- Zn₂AuMg(100) surface (I4̄m2, tetragonal), 10.1 Å thick: r2SCAN density of states within about 0.2 eV of the Fermi level 0.309 states/eV per atom